DFT results

Calculations on SrCa₂Sb₂ in P3̄m1, No. 164 with PBEsol yield a B_0 of 32 GPa.
Calculations on LiFe2SiP in I4mm with PBEsol yield a B_0 of 142 GPa.
With Stillinger-Weber (force field), we obtain for Hg₃S₂Se in Cmc2₁, No. 36 a B_0 of 62 GPa.
Calculations on RbSrMgIn in F4̄3m, No. 216 with PBEsol yield a B_0 of 17 GPa.
Calculations on Ta₂TiN₃ in P6₃/mmc, No. 194 with PBEsol yield a B_0 of 326 GPa.
With PBEsol, we obtain for Cd₂MgZn₃Te₆ in P1, No. 1 a B_0 of 44 GPa.
With HSE06, we obtain for CaTiPt₂Sn in I4̄m2, No. 119 a B_0 of 118 GPa.
Calculations on Ta₂VCN₂ in Ama2, No. 40 with SevenNet-l3i5 (machine-learned potential) yield a B_0 of 290 GPa.
Calculations on Cs2AuH in R-3m with PBEsol yield a B_0 of 9 GPa.
With PBEsol, we obtain for IrAgCu₂Al₄ in P3m1, No. 156 a B_0 of 137 GPa.
With HSE06, we obtain for Sr₂NaLaIr in P4/mmm, No. 123 a B_0 of 30 GPa.
With HSE06, we obtain for CGe₈Si₃ in P3m1, No. 156 a B_0 of 86 GPa.
Calculations on Ti₃S₂Se₄ in P3m1, No. 156 with rVV10 yield a B_0 of 39 GPa.
Calculations on LaAuGa in Imm2, No. 44 with PBEsol yield a B_0 of 83 GPa.
With PET-MAD-S 1.6 (machine-learned potential), we obtain for La2HfZn3In6 in C2/m a B_0 of 55 GPa.
Calculations on Ag₂CdVTe₄ in I4̄2m, No. 121 with PBEsol yield a B_0 of 49 GPa.